DFT results

According to r²SCAN+rVV10, orthorhombic CdTmCsTe3 in Cmcm (remark: 4f moments left out) has a total magnetic moment per atom of 0.0 Bohr magnetons per atom.
At the r²SCAN+rVV10 level, Ag3SbSe2S2 in C2 shows a total magnetic moment per atom of 0.0 Bohr magnetons per atom.
According to r²SCANh, cubic Bi4Ge3O12 in I-43d has a total magnetic moment per atom of 0.0 Bohr magnetons per atom.
At the r2SCAN level, monoclinic WMg6N8Se in Pm shows a total magnetic moment per atom of 0.0 Bohr magnetons per atom.
At the HSE06 level, monoclinic GaY3S2 in C2/m shows a total magnetic moment per atom of 0.0 Bohr magnetons per atom.
At the r2SCAN level, tetragonal AlNi7 in I4/mmm shows a total magnetic moment per atom of 0.5 Bohr magnetons per atom.
According to r²SCANh, monoclinic SnZrO4 in P2/c has a total magnetic moment per atom of 0.0 Bohr magnetons per atom.
According to HSE06, Na2CuFeO4 in P2/m (remark: the magnetic order is undecided) has a total magnetic moment per atom of 0.0 Bohr magnetons per atom.
At the r2SCAN level, trigonal In2Ni2Sc in P-3m1 shows a total magnetic moment per atom of 0.0 Bohr magnetons per atom.
At the PBEsol level, cubic WTi2Sc in Fm-3m shows a total magnetic moment per atom of 0.0 Bohr magnetons per atom.
According to r2SCAN, trigonal BaSiTeO6 in P312 has a total magnetic moment per atom of 0.0 Bohr magnetons per atom.
At the HSE06 level, cubic AcN in Fm-3m shows a total magnetic moment per atom of 0.0 Bohr magnetons per atom.
At the r²SCAN+rVV10 level, TaNbB in Cmcm shows a total magnetic moment per atom of 0.0 Bohr magnetons per atom.
At the HSEsol level, tetragonal SnHgRb2Te4 in I-42m shows a total magnetic moment per atom of 0.0 Bohr magnetons per atom.
According to r²SCAN+D4, AsSeS in P21/c has a total magnetic moment per atom of 0.0 Bohr magnetons per atom.
According to r²SCAN+rVV10, monoclinic AsTeSe3 in P2_1/m has a total magnetic moment per atom of 0.0 Bohr magnetons per atom.
At the r2SCAN level, orthorhombic CuTi3O in Cmcm shows a total magnetic moment per atom of 0.0 Bohr magnetons per atom.
At the r²SCAN+U level, triclinic VTa4CaO12 in P1 shows a total magnetic moment per atom of 0.0 Bohr magnetons per atom.
According to r²SCAN+rVV10, cubic Na3TeF in Pm-3m has a total magnetic moment per atom of 0.0 Bohr magnetons per atom.
At the HSE06 level, zinc blende GaP shows a total magnetic moment per atom of 0.0 Bohr magnetons per atom.
According to r2SCAN, monoclinic Ir3Ba2O8 in C2/m has a total magnetic moment per atom of 0.0 Bohr magnetons per atom.
At the HSE06 level, BaPbHf2O6 in R3 shows a total magnetic moment per atom of 0.0 Bohr magnetons per atom.
At the r2SCAN level, rhombohedral Al3NiHf2 in R-3m shows a total magnetic moment per atom of 0.0 Bohr magnetons per atom.
At the PBEsol level, IrAl3 in P63/mmc shows a total magnetic moment per atom of 0.0 Bohr magnetons per atom.